Calculations on the open [112̄] step on the (111) surface of cubic Rh (Fm3̄m) (not reconstructed, height of one monolayer) with GGA-PBEsol (remark: the same calculation in r2SCAN+rVV10 missed its lab check) yield a ratio of this step's formation energy per length to that of the close-packed B-type step with a triangular microfacet of 1.20 and a line energy of an isolated step (extrapolated from terraces 5.3 to 13.3 Å wide) of 231.4 meV/Å.